Simulation summary

Q: What does r²SCAN+rVV10 give for the (100) surface plane of Br2Hg3Te2 (I213, #199) (a half layer of Br termination above a half layer of Hg, a half layer of Br and Hg, from the bulk band edges)?
A: The E_vac − E_VBM is 6.7 eV.

Q: What does r²SCAN with HSE06 band edges give for Be on Si's site in BeCdSi2P4 (I-4) (site 2b at 0 0 0.5) (remark: further charges may be stable)?
A: The unpaired electron count at charge 0 is 0.00, the unpaired electron count at charge -1 is 1 and the unpaired electron count at charge -2 is 0.00.

Task: estimate the RPA+ on r²SCAN's orbitals result for N migration by the interstitial mechanism in MoS2 (bulk 2H, charge 0, unpaired electrons: 1) (remark: The program warned of lost_moment; this method missed its lab check).
Answer: diffusion barrier in the (0 0 1) plane 2.46 eV

Task: estimate the r²SCAN result for the (100) surface of La3CuO2S3 (Pnma) (ending in S over LaO, from the bulk band edges).
Answer: electron affinity χ 3.5 eV

Task: estimate the r²SCAN with HSE06 band edges result for V on Sc's site in CuScS2 (P3m1).
Answer: zero-phonon line for electron capture in charge state 0 1.02 eV, relaxation energy E_rel (electron capture, initial charge 0) 0.19 eV, mean phonon energy ħω for electron capture at q = 0 35 meV, Huang–Rhys factor S (lower bound, electron capture, q = 0) 5.5, classical barrier for nonradiative electron capture in the 0 charge state 0.89 eV and vertical emission energy for radiative electron capture by the 0 state 0.83 eV

Q: What does PBE0 give for N(O)–V(Al) in rhombohedral AlLaO3 (R-3c, #167) (remark: the host may rearrange around N_O–v_Al(+4); the host may rearrange around v_Al(+1))?
A: The association energy (N(O)^3+ + V(Al)^+ → (N(O)-V(Al))^4+, > 0 is attractive) is 7.21 eV.

Task: estimate the HSE06 result for the (11-22) surface of SrFeRuO6 (P312) (ending in O over 2 O, from the bulk band edges).
Answer: electron affinity χ 5.3 eV

Q: What does r²SCAN give for the (100) surface plane of Nb8O14Sr (Pbam, #55) (3 O (out of 4 O) termination above O (out of 4 O), 4 Nb, SrO6, 4 Nb, 4 O and 4 O)?
A: The electron work function is 5.2 eV.

Q: What does r²SCAN with HSE06 band edges give for B(C) in 4H-CSi (2a site (0, 0, 0.19), most favorable growth conditions for the defect)?
A: The formation energy at the VBM for charge state +1 is 2.53 eV, the formation energy at the VBM for charge state 0 is 2.03 eV and the formation energy at the VBM for charge state -1 is 2.89 eV.

Task: estimate the r²SCAN result for the (110) surface plane of rutile F2Mg (P42/mnm, #136) (F termination above Mg2F2).
Answer: height of occupied surface states above the valence-band maximum (VBM) 0.97 eV, offset of the empty surface band minimum below the bulk CBM 0.13 eV and mean in-plane tensile surface stress 0.6 N/m

Q: What does r²SCAN give for the (001) surface of MgPd4Cu3 (P4/mmm) (ending in 2 Pd over 2 Cu)?
A: The electron work function is 4.6 eV.

Q: What does r²SCAN with HSE06 band edges give for Se(As) in ZrCuSiAs-type AsLaOZn (growth conditions most conducive to defect formation)?
A: The formation energy at the VBM for charge state +1 is -0.27 eV and the formation energy at the VBM for charge state 0 is 1.04 eV.

Task: estimate the r²SCAN with HSE06 band edges result for Tb on Mg's site in Mg2AsN3 (Cmc21).
Answer: number of unpaired electrons outside 4f shells in charge state +1 0.00 and number of unpaired electrons outside 4f shells in charge state 0 1

Q: What does r²SCAN give for the (111) surface plane of Fe15Ge (Cmmm, #65) (Fe7Ge termination above 8 Fe)?
A: The electron work function is 4.7 eV.

Experimentally, O2Si (amorphous) has an electron affinity of 0.9 eV (300 K, approximate).
Q: What does r²SCAN give for the (110) surface plane of O2Si (I-42d, #122) (O termination above Si, from the bulk band edges)?
A: The electron affinity χ is 3.7 eV.

Task: estimate the r²SCAN+rVV10 result for the (110) surface plane of Ag2F4O2Ru (C2/m, #12) (F termination above Ag, from the bulk band edges).
Answer: E_vac − E_VBM 6.6 eV

Task: estimate the r²SCAN with HSE06 band edges result for N(Ga) in ordered Ga0.75Al0.25N (P-43m, #215).
Answer: E(+/2+) - E_VBM 0.88 eV, E_CBM - E(+/2+) 2.75 eV, E(0/+) - E_VBM 2.16 eV, donor ionization energy (0/+) 1.47 eV, acceptor ionization energy (-/0) 2.29 eV and E_CBM - E(-/0) 1.34 eV

Q: What does r²SCAN give for dilute-limit Sn incorporation in TiSi2-type Ge2Ti (remark: it replaces Ge)?
A: The solution energy at the solubility limit is 0.64 eV and the ΔV is 8.0 Å³ per solute atom.

Task: estimate the r²SCAN with HSE06 band edges result for Se(i) in AgSe2Tm (P212121, #19).
Answer: full width at half maximum of the emission band at 300 K for hole capture at charge -2 0.43 eV

Q: What does r²SCAN with HSE06 band edges give for Br(C) in C (Fd-3m, #227)?
A: The E(2+/3+) - E_VBM is 0.38 eV, the E_CBM - E(2+/3+) is 4.92 eV, the E(+/2+) - E_VBM is 1.60 eV, the E_CBM - E(+/2+) is 3.71 eV, the E(0/+) - E_VBM is 3.04 eV and the donor ionization energy (0/+) is 2.26 eV.

Q: What does r²SCAN give for the (001) surface plane of LaS6Y3 (P21/m, #11) (S termination above YS)?
A: The mean in-plane tensile surface stress is 0.5 N/m.

Q: What does DD-RSH-CAM give for H(i) in AsInSe3 (Cmc21, #36)?
A: The E(-/+) - E_VBM is 0.85 eV and the E_CBM - E(-/+) is 0.40 eV.

Q: What does HSE06 give for F(O) in B6Ca2O11 (P21/c, #14) (site multiplicity 4, Wyckoff letter e, coordinates 0.07 0.2 0.15)?
A: The E(-/+) - E_VBM is 5.35 eV and the E_CBM - E(-/+) is 2.17 eV.

Task: estimate the r²SCAN+rVV10 result for Ba3Rh (C2/m, #12).
Answer: basal spacing of the crystal 7.29 angstrom and min. interlayer contact length 4.65 angstrom

Q: What does r²SCAN give for a disordered solid solution of Pd2Ge0.762As0.238 (P-62m, #189)?
A: The average Pd–Ge nearest-neighbor distance is 2.60 angstrom and the average Pd–As nearest-neighbor distance is 2.61 angstrom.

Task: estimate the r²SCAN+rVV10 with HSE06 band edges result for N(S) in perovskite BaS3Zr (crystallographic site 4c, frac. coords. [0.5, 0.25, 0.56]).
Answer: FWHM at 300 K of the luminescence from electron capture by a centre of charge 0 0.38 eV

Q: What does r²SCAN with HSE06 band edges give for Zr on La's site in La2O2Te (I4/mmm)?
A: The zero-phonon line energy E_ZPL for capture of a hole by the defect with charge 0 is 1.82 eV, the Franck–Condon shift for hole capture at charge 0 is 0.46 eV, the average phonon energy for hole capture in charge state 0 is 47 meV, the lower-bound Huang-Rhys factor for capture of a hole by the defect with charge 0 is 9.9, the classical NMP hole-capture barrier (initial charge state 0) is 1.01 eV and the emission peak energy for radiative hole capture in charge state 0 is 1.36 eV.

Task: estimate the r²SCAN+rVV10 with HSE06 band edges result for N on O's site in C8H8O2 (P21/c) (site 4e at 0.24 0.72 0.47, in equilibrium with the phases into which the crystal would decompose).
Answer: formation energy at the VBM for charge state +1 2.70 eV, formation energy at the VBM for charge state 0 1.98 eV and formation energy at the VBM for charge state -1 4.04 eV

Task: estimate the r²SCAN+rVV10 result for dilute-limit Si incorporation in EuIO (P4/nmm, #129) (remark: it replaces Eu).
Answer: solution energy at the solubility limit 1.71 eV and ΔV -6.2 Å³ per solute atom

Q: What does r²SCAN give for the (110) surface plane of Co2La5 (C2/c, #15) (La termination above Co)?
A: The surface energy γ is 0.8 J/m².

Task: estimate the r²SCAN+rVV10 result for BiOCl (P4/nmm).
Answer: energy cost of exfoliation per unit area (ΔE_exf) 25.6 meV/Å^2, exfoliation energy per atom 64 meV atom⁻¹ and ionization potential (IP) of the isolated layer 7.71 eV

Q: What does r²SCAN with HSE06 band edges give for C(O) in O7Si2Y2 (P21/m, #11) (Wyckoff 2e, fractional coordinates (0.99, 0.25, 0.34), defect formation energy minimized over allowed chemical potentials) (remark: further charges may be stable)?
A: The defect formation energy with EF halfway between the VBM and CBM is 4.39 eV.